Task: estimate the BLYP result for LiCo<sub>2</sub>Sn (space group Fm-3m).
Answer: mean magnitude of the group velocity on the Fermi surface 3.293 10⁵ m/s, Hill shear modulus 56.47 GPa, Young's modulus E in the Hill approximation 144.7 GPa, second-order elastic constant C<sub>11</sub> 160.9 GPa, second-order elastic constant C<sub>12</sub> 84.54 GPa and second-order elastic constant C<sub>44</sub> 73.44 GPa

Task: estimate the DFT-LDA result for EuCu (space group Pm-3m).
Answer: mean magnitude of the group velocity on the Fermi surface 3.045 10⁵ m/s and largest local spin magnetic moment μ<sub>spin</sub> 6.713 μ_B

Task: estimate the DFT (PBEsol) result for L12 Mg<sub>3</sub>In (space group Pm-3m) (remark: doubtful).
Answer: mean magnitude of the group velocity on the Fermi surface 10.46 10⁵ m/s

Task: estimate the DFT-LDA result for δ-TaN (space group Fm-3m).
Answer: mean magnitude of the group velocity on the Fermi surface 10.47 10⁵ m/s

Q: What does PBE+D3(BJ) give for MoN (space group I4/mmm)?
A: The mean magnitude of the group velocity on the Fermi surface is 4.853 10⁵ m/s and the total energy with respect to the NiAs structure type is 323.9 meV/atom.

Q: What does DFT (PBE) give for LiCuF<sub>2</sub> (space group P4/mmm)?
A: The mean magnitude of the group velocity on the Fermi surface is 1.979 10⁵ m/s.

Q: What does DFT-LDA give for CoNiSnSi (space group P4mm) (-1% biaxial strain in the (001) plane)?
A: The mean magnitude of the group velocity on the Fermi surface is 3.577 10⁵ m/s and the E<sub>strain</sub> is 1.190 meV/atom.

Task: estimate the PBE+SOC result for cubic rhenium trioxide.
Answer: mean magnitude of the group velocity on the Fermi surface 8.240 10⁵ m/s